Computed values

| compound | space group | system | functional | remark | result |
|---|---|---|---|---|---|
| PbGe2S6 | #43 | - | r2SCAN | - | lowest optical phonon at the zone centre (negative if imaginary) 32.83 cm⁻¹; long-wavelength refractive index (mean over directions) 2.354 |
| HfZrPtN | P-6m2 | - | MACE-MPA-0 (machine-learned potential) | - | lowest optical phonon at the zone centre (negative if imaginary) 45.59 cm⁻¹ |
| Ag2NaInI4 (silver sodium indium iodide) | #10 | constrained to the K2NaInI4 lattice | r2SCAN | - | lowest optical phonon at the zone centre (negative if imaginary) -53.32 cm⁻¹; mean electronic relative permittivity 4.574; long-wavelength refractive index (mean over directions) 2.139 |
| Co4PtNi intermetallic | #191 | pressurized to 12 GPa | r2SCAN | - | lowest optical phonon at the zone centre (negative if imaginary) -56.36 cm⁻¹ |
| FrAlS2 (francium aluminum sulfide) | #15 | - | r2SCAN | - | lowest optical phonon at the zone centre (negative if imaginary) 31.54 cm⁻¹; mean electronic relative permittivity 3.319; long-wavelength refractive index (mean over directions) 1.822 |
| H4SnNCl3 | #146 | pressurized to 4.5 GPa | r²SCAN+D3(BJ) | - | lowest optical phonon at the zone centre (negative if imaginary) 35.79 cm⁻¹ |
| Al3PAs2 | #186 | uniaxial [1-100] strain of -1% | PBEsol | - | lowest optical phonon at the zone centre (negative if imaginary) 44.25 cm⁻¹; mean lattice thermal conductivity at 300 K 37.76 W/(m K); lattice thermal conductivity across the c axis at 300 K 42.38 W/(m K); lattice thermal conductivity along the c axis at 300 K 28.53 W/(m K); mean lattice thermal conductivity at 300 K with a single isotope of each element 37.76 W/(m K) |
| Hg3Zn5S5Se3 | P3m1 | - | PBEsol | - | lowest optical phonon at the zone centre (negative if imaginary) 13.46 cm⁻¹ |
| Zn2PBr | #122 | uniaxial [001] strain of -0.5% | PBEsol | - | lowest optical phonon at the zone centre (negative if imaginary) 47.00 cm⁻¹; mean electronic relative permittivity 6.717; long-wavelength refractive index (mean over directions) 2.592; birefringence (extraordinary less ordinary index) 0.039 |
| NaHS | #11 | constrained to the NaHSe lattice | r2SCAN | - | lowest optical phonon at the zone centre (negative if imaginary) 78.52 cm⁻¹ |
| BaV2O6 (barium vanadium oxide) | #55 | - | PBEsol | - | lowest optical phonon at the zone centre (negative if imaginary) 49.69 cm⁻¹ |
| Sr2TlTaO6 (strontium thallium tantalum oxide) | #12 | - | MACE-MPA-0 (machine-learned potential) | - | lowest optical phonon at the zone centre (negative if imaginary) 50.58 cm⁻¹ |
| AgCuBi intermetallic | #107 | - | HSE06 | doubtful: differences from other cells or methods may come from unequal k-meshes, smearings or other settings | lowest optical phonon at the zone centre (negative if imaginary) 51.52 cm⁻¹ |
| Nb7Cu | P4/mmm | on the lattice of Nb7Au | GFN1-xTB (tight binding) | - | lowest optical phonon at the zone centre (negative if imaginary) 67.25 cm⁻¹ |
| MgGeS2 | R-3m | - | r2SCAN | - | lowest optical phonon at the zone centre (negative if imaginary) -32.71 cm⁻¹ |
| Zn2GeSiN4 | #121 | [001] axis strained by -3%, remaining dimensions unchanged | PBEsol | - | lowest optical phonon at the zone centre (negative if imaginary) 184.8 cm⁻¹ |
| Nb3Al2 | P4/mbm | - | HISS | - | lowest optical phonon at the zone centre (negative if imaginary) 117.4 cm⁻¹ |
| Mg2Sc6CO | #225 | - | HSE06 | - | lowest optical phonon at the zone centre (negative if imaginary) 72.36 cm⁻¹ |
| W2Ta3 intermetallic | #12 | - | HISS | - | lowest optical phonon at the zone centre (negative if imaginary) 110.1 cm⁻¹ |
| Sr2YFeO6 (strontium yttrium iron oxide) | #225 | - | r2SCAN | not the ground state | lowest optical phonon at the zone centre (negative if imaginary) -123.8 cm⁻¹ |
| SnGe3S8 | #81 | - | PET-MAD-S 1.6 (machine-learned potential) | - | lowest optical phonon at the zone centre (negative if imaginary) 62.53 cm⁻¹; mean lattice thermal conductivity at 300 K 4.212 W/(m K); lattice thermal conductivity across the c axis at 300 K 3.827 W/(m K); lattice thermal conductivity along the c axis at 300 K 4.983 W/(m K); mean lattice thermal conductivity at 300 K with a single isotope of each element 4.293 W/(m K) |
| Cu2GaPSe4 | I-42m | - | LDA | - | lowest optical phonon at the zone centre (negative if imaginary) 56.42 cm⁻¹ |
| Cu2InAlSeS3 | #1 | - | r2SCAN | - | lowest optical phonon at the zone centre (negative if imaginary) 68.83 cm⁻¹ |
| CdSiP2 | I-42d | +1.5% uniaxial strain along [100], other dimensions held | r2SCAN | - | lowest optical phonon at the zone centre (negative if imaginary) 70.21 cm⁻¹ |
| Ag2SbAlSe4 | #82 | - | PET-OMat-S (machine-learned potential) | - | lowest optical phonon at the zone centre (negative if imaginary) 18.00 cm⁻¹ |
| Ta6CN5 | #162 | - | PBEsol | - | lowest optical phonon at the zone centre (negative if imaginary) 115.0 cm⁻¹; resistivity from phonons at 300 K (in the basal plane) 25.99 μΩ cm; resistivity from phonons at 300 K (along c) 14.56 μΩ cm; electron-phonon coupling constant λ 0.290; electrons' mean free path at 300 K 8.976 nm |
| CsIF6 | #148 | (10-10) in-plane biaxial strain of -1% | r2SCAN | - | lowest optical phonon at the zone centre (negative if imaginary) -80.36 cm⁻¹; mean electronic relative permittivity 2.360; long-wavelength refractive index (mean over directions) 1.536 |
| Mn2CdGe (manganese cadmium germanide) | #107 | - | PET-OMat-S (machine-learned potential) | - | lowest optical phonon at the zone centre (negative if imaginary) 60.76 cm⁻¹ |
| CdZn3S3Te | #156 | pressurized to 0.5 GPa | MACE-MPA-0 (machine-learned potential) | - | lowest optical phonon at the zone centre (negative if imaginary) 33.02 cm⁻¹ |
| IrAg5 | Cmmm | - | PBEsol | - | lowest optical phonon at the zone centre (negative if imaginary) 99.17 cm⁻¹ |
| AgCd2InS4 (silver cadmium indium sulfide) | #121 | - | PET-MAD-S 1.6 (machine-learned potential) | - | lowest optical phonon at the zone centre (negative if imaginary) 36.72 cm⁻¹; mean lattice thermal conductivity at 300 K 1.363 W/(m K); lattice thermal conductivity across the c axis at 300 K 1.391 W/(m K); lattice thermal conductivity along the c axis at 300 K 1.308 W/(m K); mean lattice thermal conductivity at 300 K with a single isotope of each element 1.371 W/(m K) |
| SnGe7C4 | P3m1 | +1% uniaxial strain along [11-20] | r2SCAN | - | lowest optical phonon at the zone centre (negative if imaginary) 46.50 cm⁻¹ |